Calculated properties

At the r2SCAN+rVV10 level, Hf0.5Zr0.5O2:Ba (Pca2₁, 3.12% cation-site substitution, 1.56% of O sites vacant for charge balance) ((111) thin film under +1% epitaxial strain, equal biaxial, one Zr16Hf15BaO63 SQS supercell, single-domain, Cartesian 1 along the longest lattice vector of the polar cell, 3 along +P with fluorite as the zero of polarization) (remark: not checked against measurements) shows a piezoelectric constant e33 of -1.42 C/m², a piezoelectric constant e31 of -1.89 C/m², a piezoelectric constant e32 of -1.81 C/m², a piezoelectric constant e15 of -0.33 C/m² and a piezoelectric constant e24 of 0.59 C/m².
At the PBEsol ΔSCF on r2SCAN+rVV10 geometries level, a Cl atom (bonded to 3 Ru of the surface) of the adsorbed product of the step MoO2Cl2 → MoO2Cl* + Cl* on Ru(0001), with a quarter layer of O in hcp hollows (2×2) (coverage 0.99 per nm²) (remark: not checked against measurements; the product may have lower forms) shows a core-level Cl 2p3/2 binding-energy shift (relative to Cl bonded to Mo in gaseous MoO2Cl2, after adding the adsorbate-free surface's work function) of -2.56 eV.
At the rev-vdW-DF2 level, AlEt3 adsorbed on bare W(110) (intact molecule, surface coverage 0.88 nm^-2) (remark: at best metastable, as a reacted form is lower in r2SCAN+rVV10) shows a shortest bond from adsorbate Al to surface W of 2.65 Å.
At the transition-state theory on r2SCAN+rVV10 level, the reaction C4H12NOSi* + H* → C4H13NOSi at a full inhibitor layer of bis(dimethylamino)dimethylsilane (bound by SiMe2(NMe2)2 + H* → SiC4H12N* + C2H7N; 1.8 per nm²) on amorphous Al2O3 surface with an OH density of 7.2 nm⁻² (in-plane cell area 1.11 nm²) (remark: this method missed its lab check on layers' densities and losses; one patch of a glass that a learned potential made; the slab has a lower form) shows a log10 of the rate constant of desorption of the gaseous product in s⁻¹ (250 °C) of 6.5.
At the ωB97X-D3(BJ) level, SiH2(CH3)2 + OH → SiH2(CH2)(CH3) + H2O (abstraction, gas phase) shows a C-H distance (reacting bond in the first reactant) of 1.10 Å, a C-H Mayer bond order (reacting bond in the first reactant) of 0.94 and a Hirshfeld charge on the C at the reaction site in the first reactant of -0.24 e.
At the r2SCAN+rVV10 level, the reaction InCl* + F* + SiCl4(g) → InCl2* + SiFCl3(g) at a top In atom (originally bonded to 6 F) on InF3(01-12) facet (1.17 nm² slab cell) (remark: not checked against measurements; a state may be metastable) shows a reaction energy of the ligand's uptake of -0.53 eV.
According to scalar-relativistic r2SCAN, the Mg + Pt system (two neutral atoms in free space) (zero of energy at infinitely separated atoms, lowest electronic state obtained) (remark: not checked against measurements) has an interaction energy (0.25 Å apart) of 8846.5 eV, an interaction energy (0.3 Å apart) of 5654.2 eV, an interaction energy (0.35 Å apart) of 3799.5 eV, an interaction energy (0.4 Å apart) of 2654.3 eV, an interaction energy (0.45 Å apart) of 1897.3 eV and an interaction energy (0.5 Å apart) of 1376.8 eV.
According to r2SCAN on r2SCAN+rVV10 geometries, a C atom (in C5H5Mg; bonded to H, 2 C and Mg; one of 5 alike) of reacted MgCp2 (split into C5H5Mg (on Rh) and C5H5 (on Rh)) on pristine Rh(111) (surface coverage 1.01 nm⁻²) (remark: other products may be lower; a charge-transfer final state, so the main line may lie higher) has a Bader charge of C (with the core hole, counting its charge) of -1.29 e and an adsorbate's gain of Bader electrons with the core hole (which overstates the charge transfer) of 0.55.